Sn3TiBa4O12 in Im-3m
functional: rigid-ion Morse (force field)
shear modulus (VRH average): 91.40 GPa
Young's modulus (Voigt–Reuss–Hill average): 229.4 GPa
highest zone-center phonon frequency of the computed cell: 747.1 cm⁻¹
Poisson's ratio (Hill): 0.255
aggregate compressional wave velocity V_P: 6.336 km/s
aggregate shear-wave velocity V_S: 3.632 km/s